An ordered monolayer of the alcohol C4H10O (R-OH → RO* + H*, R = butyl, H* on a surface anion) on bare monoclinic HfO2(-111) was studied in rev-vdW-DF2 (remark: this kind of calculation missed its lab check; at one density or more, protons moved, so the layer isn't quite the equation's product), where its preferred areal density based on per-molecule energy (2.29 versus 4.58) equals 2.29 molecules/nm².
Within r²SCAN+rVV10 on rev-vdW-DF2 geometries, an ordered monolayer of the sulfonic acid C10H5F17O3S (R-SO3H → RSO3* + ½ H2, R = 1H,1H,2H,2H-perfluorodecyl) on Cu(111) (clean surface) (remark: this kind of calculation missed its lab check) is found to have a most favourable monolayer density in terms of energy per molecule (of 2.6, 3.04 and 3.64) of 3.64 molecules/nm².